Computed values

amorphous 5:1:3 indium-gallium-zinc oxide, O atom (bonded to 3 In and 1 Zn at 1.93 to 2.26 Å), defect-free, melt-quenched sample 2
functional: r2SCAN meta-GGA
remark: such values missed their lab check; a learned potential made the glass
¹⁷O quadrupolar coupling constant C_Q: 2.25 MHz
η (EFG): 0.14

sublimation Al2(C8H15N2)2(Et)4(s) → Al2(C8H15N2)2(Et)4(g) (C8H15N2 has SMILES CCC(C)N=C1CCC[N-]1), molecular solid, P21/c, 2 f.u. per primitive cell
functional: r2SCAN-D4//rev-vdW-DF2
remark: the same calculation in rev-vdW-DF2 missed its lab check on differences between like compounds
vibrationless sublimation energy Δ_subE at 0 K: 142.9 kJ/mol
Δ_subH at 298 K (approximated by static Δ_subE − 2RT): 138.0 kJ/mol
D4 dispersion correction to the static sublimation energy: 100.6 kJ/mol

Σ27 (552)[1-10] symmetric tilt grain boundary in fcc Ir
functional: RPBE
remark: not checked against measurements
ideal work of separation: 3.58 J/m^2

Si dangling bond (backed by three O) with added OH near the interface of SiO2 on Si0.75Ge0.25(110) strained to Si, a-SiO2 side of interface 2, d = 4.3 Å
functional: HSE06 hybrid DFT
remark: one site in one model; the site was built around H, so may be tight; a lower structure may be missing; not checked against measurements
passivation reaction energy (negative if exothermic) exchanging atoms with O2 molecules and H2 molecules (Fermi level at mid-gap of Si0.75Ge0.25): -5.43 eV
passivation reaction energy (negative if exothermic) from H2O, releasing 1/2 H2 (Fermi level at mid-gap of Si0.75Ge0.25): -2.81 eV

a-Ta2O5 (4.7 OH/nm²), HfCl4 adsorbed on a full inhibitor layer of trimethoxy(propyl)silane (bound by Si(nPr)(OMe)3 + H* → SiC5H13O2* + CH4O; 1.6 per nm²), less one molecule per cell,, lateral cell area: 1.27 nm²
functional: transition-state theory on HSE06-D3(BJ)//r2SCAN+rVV10
remark: not checked against measurements; one patch of a glass that a learned potential made; the slab has a lower form; with estimated vibrations
Ea(molecular desorption, 250 °C) in the Arrhenius rate law: 1.92 eV
150 °C rate constant for desorption as the intact molecule, as log10(k/s⁻¹): -4.1
250 °C rate constant for desorption as the intact molecule, as log10(k/s⁻¹): 0.2
350 °C rate constant for desorption as the intact molecule, as log10(k/s⁻¹): 3.2

cubic AlSb, germanium replacing aluminum (Ge_Al), charge state +1, free-carrier scattering neglected, defect concentration 1 × 10²⁰ cm⁻³
functional: PBEsol (partly with r2SCAN force constants) + T-matrix and Boltzmann transport
remark: the same calculation in r2SCAN missed its lab check on dopants that give free carriers; the defect's scattering is probably a little low
mean phonon-defect scattering rate at 0.5 THz (force-constant perturbation only): 0.0045 ns⁻¹
mean phonon-defect scattering rate at 1 THz (force-constant perturbation only): 0.14 ns⁻¹
mean phonon-defect scattering rate at 1.5 THz (force-constant perturbation only): 5.2 ns⁻¹
mean phonon-defect scattering rate at 2 THz (force-constant perturbation only): 17 ns⁻¹
mean phonon-defect scattering rate at 3 THz (force-constant perturbation only): 5.1 ns⁻¹

reaction TaOBr(g) + e⁻ → TaO⁺(g) + Br⁻(g) + e⁻
functional: ωB97M-V//ωB97X-D3(BJ)
remark: not checked against measurements; a ground state's spin is unsure
thermochemical onset at 0 K: 8.38 eV

an extra K atom in amorphous Zr2Al2O7, Fermi level at mid-gap
functional: r2SCAN meta-GGA
remark: not checked against measurements; a learned potential made the glass
equilibrium charge state: 1 e

γ-AlTi [P4/mmm], monocrystalline with (001) top facet, current flow along [100], zero surface specularity
functional: r2SCAN + a Boltzmann size-effect model
remark: not checked against measurements; its bulk resistivity comes from a calculation that missed its lab check
line resistivity at 295 K (5 nm CD, aspect ratio 1): 27.0 uOhm cm
line resistivity at 295 K (10 nm CD, aspect ratio 1): 20.6 uOhm cm
line resistivity at 295 K (20 nm CD, aspect ratio 1): 17.2 uOhm cm

amorphous InGaZnO4 with a low mass density of 5.53 g cm⁻³, O atom (of a hydroxyl; neighbours Ga at 1.90 Å (which has 4 O), Ga at 2.06 Å (5 O); H at 1.002 Å; 1.0 Å from the defect) at an O vacancy holding two H (charge +2; as one H on metal and a hydroxyl; the missing O was bonded to 1 Ga and 2 Zn; nearest metals Ga at 2.1 Å, Zn at 2.2 Å, Zn at 2.5 Å, Zn at 3.3 Å and Ga at 3.9 Å)
functional: HSE06 ΔSCF on r2SCAN geometries
remark: a learned potential made the glass; without the cell's charged background, about 0.2 eV higher per unit of positive charge
O 1s XPS binding energy shift vs. the mean over O atoms in the defect-free film: 1.85 eV

Mo [Im-3m], Sn impurity on the (110) surface, (5 4 -1) vicinal without reconstruction, 11.5 Å wide terraces separated by steps running along [1-11], Sn–Sn spacing 8.1 Å parallel to the steps
functional: GGA-PBEsol
remark: not checked against measurements
terrace-to-step segregation energy (lowest-energy site on each, positive for enrichment at steps): 0.22 eV
step energy change Δβ per unit length (Sn moved from terrace to step): -26 meV/Å
base-10 logarithm of the occupation of the most favourable step site relative to the most favourable terrace site (dilute Boltzmann approximation, 25 °C): 3.6
base-10 logarithm of the occupation of the most favourable step site relative to the most favourable terrace site (dilute Boltzmann approximation, 200 °C): 2.3
base-10 logarithm of the occupation of the most favourable step site relative to the most favourable terrace site (dilute Boltzmann approximation, 400 °C): 1.6

TiO2 (anatase, 8 f.u. cell, 3 Zr in place of Ti), space group P2, single quasi-random configuration, relaxed stress-free cell
functional: r2SCAN+rVV10
remark: not checked against measurements
shortest unit-cell edge: 3.858 Å
middle lattice parameter: 3.858 Å
max(a, b, c): 10.015 Å
volume per f.u.: 37.26 Å3
max. displacement from ideal site: 0.14 Å

initially clean Cu(110) after adsorption of 8.4 N atoms per nm², removal of one surface atom as Cu(g), lateral cell area of 0.72 nm²
functional: RPBE//r2SCAN+rVV10
remark: not checked against measurements; a rebuilt layer, which a real surface needn't reach; an upper bound
ΔE_rem (minimum over sites found, any ligands supplied by the surface): 3.31 eV

a-SiO2 (4.1 OH/nm²), bis(acetylacetonato)dicarbonylruthenium adsorbed, lateral cell area: 1.45 nm²
functional: rev-vdW-DF2//r2SCAN+rVV10
remark: not checked against measurements; one patch of a glass that a learned potential made; the slab has a lower form
molecular adsorption energy, E(surface + molecule) − E(surface) − E(molecule): -1.21 eV

one F atom on free-standing graphene with a six-atom hole (one ring) whose 6 rim atoms each carry one H
functional: r2SCAN+rVV10
remark: not checked against measurements; roughly relaxed, and needn't be a minimum or a saddle
energy relative to the free atom (held at the neck of the widest channel): -2.67 eV

(0001)-oriented β-Si3N4 with surface concentrations of 6.0 × 10¹⁴ NH2/cm² and 6.0 × 10¹⁴ NH/cm², Zr atom (bonded to 4 Cl, and to N of the surface) of intact adsorbed ZrCl4, coverage = 0.67/nm2
functional: r2SCAN ΔSCF on r2SCAN+rVV10 geometries
remark: its lab check passed, but had no case like this; its calibration, in a metal, may not carry over; less sure, as electrons probably drifted into a level that the hole pulls down; less sure for a transition metal in a compound
Zr 3d5/2 XPS peak position on a binding-energy scale zeroed at the adsorbate-free surface's vacuum level and calibrated with one measured line: 186.69 eV

amorphous 4:2:3 indium-gallium-zinc oxide, O vacancy (charge +1; the missing O was bonded to 1 In, 1 Ga and 1 Zn; nearest metals In at 1.5 Å, Zn at 2.1 Å, Zn at 2.8 Å, Ga at 3.2 Å and Ga at 3.4 Å)
functional: HSE06 hybrid DFT
remark: not checked against measurements; a learned potential made the glass
Eq − ½(E_(q−1) + E_(q+1)) (> 0: charge state q never stable): 0.63 eV

substitutional defect Cr_W in an unsupported 2H-WSe2 sheet one monolayer thick
functional: dielectric-dependent range-separated hybrid r2SCAN
remark: a charge is only barely stable
thermodynamically stable charge state with the Fermi level at mid-gap: 0.00 e
stable charge state, max.: 1 e
q_min (stable charge states): -1 e

the reaction CHC* → C2* + H* on Si-terminated PtSi(011) (axes b < a < c)
functional: rev-vdW-DF2
remark: this method missed its lab check
activation energy from the adsorbed reactant: 1.98 eV

the gas-phase dissociative electron attachment e⁻ + WSCl4 → WSCl3 + Cl⁻
functional: r2SCAN-D4//ωB97X-D3(BJ)
remark: not checked against measurements
thermochemical onset at 0 K: -0.45 eV

amorphous HfO2 surface at a coverage of 6.7 F atoms per nm², C atom (bonded to 3 H and N; one of 2 alike) of intact adsorbed SiMe3(NMe2), coverage = 0.84/nm2
functional: r2SCAN on r2SCAN+rVV10 geometries
remark: one small patch, and a learned potential made the glass; the surface is metastable, as it has a lower form
ground-state Bader charge of C: 0.23 e
Bader charge of C with the core hole (hole charge included): -0.78 e
gain in QTAIM electron population of the adsorbate due to the core hole (exaggerates the charge transfer): 0.10
spread of the C 1s initial-state shifts across like atoms (highest minus lowest): 0.20 eV

RP Sr4Ti3O10, (001) film at +1% biaxial strain, space group Cmce, the ideal Ruddlesden-Popper cell's axes a ≤ b, single domain at 0 K and fixed strain
functional: DFT-LDA
remark: the same calculation in r2SCAN+rVV10 missed its lab check; functionals disagree on whether it's polar; one mode may be slightly unstable
lower bound on the mean static permittivity: 2200
static out-of-plane permittivity: 32.6
lower bound on the static permittivity along a: 3300
lower bound on the static permittivity along b: 3300
c-axis static dielectric constant: 32.6

La_Hf at the 180° domain wall on (100) in polar orthorhombic HfO2 (space group Pca2_1), tetragonal order retained and polar layers in registry across the DW, defect charge -1, site (0.5, 0, 0.5) of the nonpolar reference cell, 1 defect/51 Å² of DW, DW propagation by intra-tetrahedral O displacement
functional: r2SCAN on r2SCAN+rVV10 geometries
remark: not checked against measurements; the fixed cell favours places midway through a step; depends on the cell's width; uncorrected for its images' field, which can attract the wall
energy barrier for the domain wall to step through the defect in the easier direction: 0.014 eV
energy barrier for the domain wall to step through the defect in the harder direction: 0.016 eV
maximum cumulative energy rise as the domain wall passes the defect, easier direction: 0.412 eV
overall barrier to wall passage through the defect, higher-barrier direction: 0.413 eV

ZB AsGa, tin interstitial migration, path: the lowest for long-range travel, charge +2
functional: HSE06 hybrid DFT
remark: a rival form or path lies close; the same calculation in r2SCAN missed its lab check
migration volume (positive if pressure raises the barrier): -1.0 Å3
dE_m/dε for in-plane biaxial strain, (001) plane (ε > 0 in tension, min. over orientations): -15 meV/%
rate of change of the diffusion barrier with equibiaxial tensile strain in the (001) plane, highest value over orientations: 44 meV/%
(∂Em/∂ε)_min over orientations, uniaxial stress along [110], tension positive: -12 meV/%
max. dE_m/dε over orientations (uniaxial stress ∥ [110], tensile ε > 0): 37 meV/%

180° wall with an (010) wall plane in the polar o-phase (Pca2_1) of ZrO2, with the tetragonal pattern reversed and the polar layers in register, which is locally Pbca, strained across the polar axis by +1.5% along a and 0% along b
functional: r2SCAN+rVV10
remark: not checked against measurements
domain wall energy: -6.4 mJ/m²
wall-migration barrier for the entire wall advancing one step, each O staying in its own cation tetrahedron: 561.9 mJ/m²
threshold electric field for barrierless motion of the entire domain wall at 0 K (O stays in its cation tetrahedron): 31 MV/cm
polarisation jump ΔP across the wall, oxygen not leaving its cation tetrahedron: 101.4 μC cm⁻²
dilation across the domain wall: -4 pm

reaction TaCp(CO)4* + H* → Ta(CO)4* + CpH* on Al-terminated Al3Ta(110)
functional: optB88-vdW//rev-vdW-DF2
remark: this method puts whole depositions too far uphill
reaction energy with each species adsorbed separately: -0.95 eV

gas-phase reaction Cd(OiPr)2 → Cd(OH)(OiPr) + propene
functional: r2SCAN-D4//PBE0-D3(BJ)
remark: not checked against measurements
reaction enthalpy at 298 K: 67.8 kJ/mol

gas-phase reaction Ru(dmpd)2 → Ru(dmpd) + dmpd, dmpd: 2,4-dimethylpentadienyl
functional: PBE0-D3(BJ)
remark: not checked against measurements
bond dissociation energy at 298 K (as an enthalpy): 449.7 kJ/mol
ΔS_rxn at 298 K and 1 bar: 250 J/(mol K)

clean GaN(10-10) surface, reaction SiH4(g) → SiH3* + H* (dissociative adsorption; SiH3 goes to the N atom and H to the Ga atom) at two bonded surface atoms (bare Ga and bare N), 1.32 nm² slab cell
functional: transition-state theory on r2SCAN+rVV10
remark: this method missed its lab check on barriers
log10 r (r in s⁻¹ per free site), from the gas phase at 1 Torr and 700 °C: 3.6
log10 r (r in s⁻¹ per free site), from the gas phase at 1 Torr and 900 °C: 3.5
log10 r (r in s⁻¹ per free site), from the gas phase at 1 Torr and 1100 °C: 3.5
base-10 logarithm of the rate constant (s⁻¹) at 700 °C, with the adsorbed state as the initial state: 10.7
base-10 logarithm of the rate constant (s⁻¹) at 900 °C, with the adsorbed state as the initial state: 10.9
base-10 logarithm of the rate constant (s⁻¹) at 1100 °C, with the adsorbed state as the initial state: 11.0

wurtzite InN, magnesium interstitial defect (Mg_i), with the chemical potential of magnesium at -1.4 eV with respect to the elemental reference phase
functional: r2SCAN with HSE06 band edges
remark: an unsure finite-size correction; a lower state may be missing; not checked against measurements
defect formation energy of the +2 charge state for EF at the valence band edge: -0.45 eV
energy of defect formation with the Fermi level at the gap centre: 0.23 eV

wurtzite OZn, complex formed by a vacancy on the zinc sublattice and magnesium replacing zinc (V_Zn–Mg_Zn), charge +1, spin 3/2, about Cs symmetry, nucleus: Zn with 4 O at 1.94 to 2.00 Å, 2.0 Å from the atom with the most spin, mean of 2 alike, the lower in isotropic coupling's size of 2 such
functional: PBEsol on HSE06 geometries
remark: the isotropic part lacks core polarization
⁶⁷Zn isotropic hyperfine interaction A_iso: -5.52 MHz
b(⁶⁷Zn) (hyperfine convention A∥ = a + 2b): -0.55 MHz

Mg/Zr co-substituted wurtzite Al0.75Sc0.25N with cation-site fractions of 2.08% Mg and 2.08% Zr, fully relaxed Al34Sc12ZrMgN48 supercell, one special quasi-random structure
functional: r2SCAN+rVV10
density: 3.419 g/cc
effective polar phonon wavenumber perpendicular to c: 618 cm^-1
effective polar phonon frequency along the c axis: 507 cm^-1